DFT results

Formula & Space group & System & Functional & Result \\
\hline
ordered TaAs$_{0.5}$P$_{0.5}$ & Imm2 & - & PET-OMat-S (machine-learned potential) & bulk modulus 190 GPa \\
BaNi2V2O8 & R-3 & - & PBEsol & magnetic moment 0.0 μB/atom \\
BaPtPb & P$\bar{6}$m2 & - & PBEsol & lowest optical phonon at the zone centre (negative if imaginary) 53.83 cm⁻¹ \\
ordered SnS$_{0.5}$Se$_{0.5}$ & Pmm2 & - & r2SCAN+rVV10 & calculated band gap 0.0 eV \\
YGaAl4N6 & Cm & on the lattice of ScGaAl4N6 & rSCAN & electron effective mass 0.31 m_e \\
Bi$_2$Se$_2$Te & - & free-standing 2D crystal, biaxially strained in plane by +1.6% & r2SCAN & ionization potential 6.2 eV \\
ordered Ge$_{0.1875}$Si$_{0.8125}$ & Cm & uniaxially strained by -2% along [100] & PBE0@PBE & calculated band gap 1.5 eV \\
h-BN & - & biaxially strained by +0.5% in the (0001) plane & rev-vdW-DF2 & electron effective mass 0.52 m_e \\
CsKMgSe$_2$ & P$\bar{4}$m2 & - & LDA & elastic constant C33 50.34 GPa; elastic constant C44 7.50 GPa; Poisson's ratio (Hill average) 0.347; longitudinal speed of sound in a polycrystal 3.355 km/s; transverse speed of sound in a polycrystal 1.623 km/s; elastic Debye temperature 170.9 K \\
Fe$_6$Ga$_2$C & P4/mmm & biaxially strained by -2.4% in the (100) plane & LDA & density of states within about 0.2 eV of the Fermi level 0.861 states/eV per atom; spin polarisation near the Fermi level -51.08 %; largest spin moment on one atom 2.188 μB \\
ordered In$_{0.5}$Ga$_{0.5}$S & R3m & - & r2SCAN+D3(BJ) & lowest optical phonon at the zone centre (negative if imaginary) 68.29 cm⁻¹ \\
CuPt-ordered GaP$_{0.5}$As$_{0.5}$ & R3m & - & PET-OMat-S (machine-learned potential) & formation energy -0.4 eV/atom \\